We ran SevenNet-0 (machine-learned potential) on InGaAlSb3 [P3m1, trigonal] and found that its elastic stiffness coefficient c44 is 13.63 GPa, its Hill-averaged Poisson ratio is 0.348, its Vickers hardness predicted by an empirical model is 2.114 GPa, its longitudinal sound velocity v_l (polycrystalline) is 3.477 km s⁻¹, its aggregate shear-wave velocity V_S is 1.681 km s⁻¹ and its Debye temperature Θ_D from the average sound velocity is 176.8 K. When a free-standing 2D crystal of MnBr2 (+1% biaxial strain in its plane) is calculated with r2SCAN, the magnetization M is 1.7 μ_B/atom.